Computed values

[PBEsol] hexagonal EuFe5 (space group P6/mmm): spin polarisation near the Fermi level = 59.52 %, largest spin moment on one atom = 6.211 μB